[Ce(H2O)8]³⁺(aq) + C6H4O2²⁻(aq) ⇌ [Ce(C6H4O2)(H2O)6]⁺(aq) + 2 H2O, ligand, in any protonation state: catecholate / r2SCAN-D4/SMD//B3LYP-D4 with 12 explicit outer waters (remark: the same calculation in ωB97M-V/SMD missed its lab check; the method's mean absolute error on like measurements is 1.9 log units; Ce's f orbital was held fixed, which can move it by several kJ/mol) / log10 K_assoc at T = 25 °C 13.9
CH2CN adsorbate on the Co/Si-terminated CoSi2(110) facet / rev-vdW-DF2 / shortest interfacial C–Si bond, adsorbate C to surface Si 1.97 Å / shortest interfacial N–Si bond, adsorbate N to surface Si 1.85 Å / C–H bond length in the adsorbate 1.10 Å / C–C bond length in the adsorbate 1.47 Å / C–N bond length in the adsorbate 1.33 Å
CH3F adsorbed on Mo/Si-terminated tetragonal MoSi2(110) / optB88-vdW//rev-vdW-DF2 (remark: the same calculation in rev-vdW-DF2 missed its lab check) / binding energy to the surface (negative if bound) -0.46 eV / E_form (ref. CH4(g), HF(g), H2(g)) 0.61 eV
(Y + Ta)-doped rutile TiO2 (8-f.u. cell, Ti sites substituted with 1 Y and 1 Ta), lowest arrangement found, stress-free, space group Cm, the ideal rutile cell's axes a ≤ b / PBEsol (remark: not checked against measurements; undoped rutile TiO2 comes out much too soft; includes local shifts around the defects) / average polar shift of Ti in the a direction 0.038 Å / mean polar off-centring of titanium along the b axis 0.038 Å / site-averaged Ti polar displacement δ_c 0.013 Å
gas-phase dissociative ionization e⁻ + GaH(OEt) → GaH + OEt⁺ (rearranged) + 2 e⁻ / PBE0-D3(BJ)//ωB97X-D3(BJ) (remark: not checked against measurements) / thermochemical threshold at 0 K 8.64 eV
the gas-phase ion-pair formation e⁻ + CoF2(NH2) → CoF2⁻ + NH2⁺ + e⁻ / ωB97M-V//ωB97X-D3(BJ) (remark: not checked against measurements) / thermochemical threshold at 0 K 10.67 eV
hexagonal Al3 Zr4 [P6/mmm] / r2SCAN + Boltzmann transport (remark: this method missed its lab check) / ρ_a(373 K), phonon-limited 38.6 uOhm cm / c-axis phonon-limited resistivity at 373 K 19.2 uOhm cm / average electrical resistivity over crystal directions at 373 K, phonon scattering only 28.9 uOhm cm
clean (0001) surface of cobalt, full inhibitor layer of 3-hexyne (bound by hexyne → C6H9* + ½ H2), 1.47 nm² cell, 3.4 molecules per nm² / optB88-vdW//r2SCAN+rVV10 (remark: r2SCAN+rVV10 missed its lab check on layers' densities and losses) / reaction energy per molecule, averaged over the layer -1.81 eV / reaction energy for re-adsorption of the most weakly bound molecule -1.08 eV